Simulation summary

Crystal  Space group  Method  Remark  Bulk modulus B$_{0}$ [GPa]
LiNa$_{2}$CuO$_{2}$  I4/mmm  PBEsol  -  53
Ag2HgSiSSe3  Cm  BEEF-vdW  -  32
PdPt$_{3}$Te$_{4}$  C2/m  r2SCAN  -  122
Ni4Zn3Al  I4/mmm  HSE06  -  157
LiInO$_{2}$  I-42d  MACE-MPA-0 (machine-learned potential)  -  61
NbNi$_{3}$  Pm-3n  HSE06  doubtful: the cell is unstable against strain in DFT  223
Sc$_{2}$GeS  P6$_{3}$/mmc  HISS  -  87
rock-salt MgTe  -  PET-OMAD-S (machine-learned potential)  -  53
PbNbP$_{2}$O$_{8}$  C2/m  SevenNet-0 (machine-learned potential)  -  41
TaRhPb  F-43m  PET-OMat-S (machine-learned potential)  -  158
CsRbZnTe  F-43m  PBEsol  -  14
TaRu$_{3}$Al$_{2}$  P4/mmm  PET-MAD-S 1.6 (machine-learned potential)  -  208
CuGa$_{3}$P$_{2}$Te$_{2}$  P-4m2  PBEsol  -  69
CaIn2S3O  Cm  SevenNet-l3i5 (machine-learned potential)  -  52
Ba$_{4}$Pt$_{2}$ZnCuSb$_{4}$  Imm2  MACE-MPA-0 (machine-learned potential)  -  44
PbSn$_{4}$S$_{5}$  R-3m  PBEsol  -  61